Computed values

[DD-PBE0] diffusion of the pair of substitutional As and a vacancy on Si sites along the Σ7 (321)[-111] symmetric tilt grain boundary in diamond-cubic Si, q = 0 (remark: not checked against measurements): migration barrier along [1̄11] = 2.58 eV, migration barrier along [14̄5] = 2.58 eV, lowest activation energy for migration along the boundary minus that in the bulk = 1.47 eV, migration barrier in the easiest direction minus the bulk's, plus the segregation energy = -0.84 eV
[DFT (r2SCAN)] 4H-carborundum, migration of the O interstitial, path: the lowest for long-range travel within one plane, charge -2 (remark: not checked against measurements): migration barrier = 3.13 eV, migration volume (positive if pressure raises the barrier) = 1.9 Å³
[DFT (r2SCAN)] zinc-blende SiGe, migration of the N interstitial, an ordered alloy, path: the lowest for long-range travel, charge -1 (remark: not checked against measurements): migration barrier = 1.19 eV, migration volume (positive if pressure raises the barrier) = -0.9 Å³, strain derivative of the migration barrier for biaxial strain in the (001) plane (tensile positive), minimum over orientations = -99 meV/%, rate of change of the diffusion barrier with equibiaxial tensile strain in the (001) plane, highest value over orientations = 216 meV/%, (∂E_m/∂ε)_min over orientations, uniaxial stress along [110], tension positive = -48 meV/%, max. dE_m/dε over orientations (uniaxial stress ∥ [110], tensile ε > 0) = 178 meV/%
[optB86b-vdW on r²SCAN geometries] TaSi2 (P6222), Li migration by the interstitial mechanism (remark: not checked against measurements): migration energy along [100] = 1.26 eV, activation energy for migration in three dimensions = 1.55 eV, transition-state solution energy of Li, highest saddle, vs. elemental bulk Li = 3.85 eV
[DFT (r2SCAN)] sapphire (aluminum(III) oxide), migration of the Zr interstitial, path: the lowest for long-range travel along one line, charge +2 (remark: not checked against measurements): migration barrier = 2.85 eV
[RPBE on r²SCAN geometries] Ta₂N (tantalum heminitride) (P3̄1m), Ta vacancy (V_Ta) diffusion, diffusion of the material's own atoms (remark: not checked against measurements; activation energies built on it missed their lab check): in-plane migration barrier, (001) plane = 3.48 eV, upper bound on the migration barrier for three-dimensional diffusion = 4.17 eV
[hybrid DFT (HSE06)] HfO2 (Pca21), Sn migration by the interstitial mechanism, path: the lowest for long-range travel along one line, charge +4 (remark: depends on the cell's size; not checked against measurements): migration barrier = 2.71 eV, migration volume (positive if pressure raises the barrier) = -1.3 Å³, slope of migration energy vs. tensile biaxial strain in the (001) plane = 45 meV/%, slope of the hopping barrier versus tensile strain for uniaxial loading along [100] = 13 meV/%
[HSE06 on r²SCAN geometries] ZrC (zirconium(IV) carbide) (Fm3̄m), Ru diffusion via vacancies, occupying the C lattice site, associated with a missing C atom (remark: not checked against measurements; a hybrid on so coarse a k-mesh is unreliable in a metal; activation energies built on it missed their lab check): activation energy for migration in three dimensions = 2.24 eV